crystal  space group  method  magnetic moment [Bohr magnetons per atom]
KInBr4  Pnna  r²SCAN+rVV10  0.00
CsScSn2S6  C2/m, no. 12  DFT (PBE)  0.00
AgCrOF2  I4/mcm, no. 140  r²SCAN+rVV10  0.00
Sr2MnCrO6  Cm, no. 8  r²SCAN+U  0.00
Cs2Ce(PO4)2  P-3m1, no. 164  DFT (r2SCAN)  0.00
Fe2SiO4  P2_1/m, no. 11  r²SCAN+U  0.00
CaTa2NbO6  Immm, no. 71  DFT (r2SCAN)  0.00
KNiVO4  Pna21  DFT (r2SCAN)  0.00
ScCo2In  Fm-3m, no. 225  DFT (r2SCAN)  0.00
Nb4NiSi  P4/mcc  DFT (r2SCAN)  0.00
Cu2ZnGa2S5  C222, no. 21  DFT (r2SCAN)  0.00
CsPb2BiF8  P-3m1  hybrid DFT (HSE06)  0.00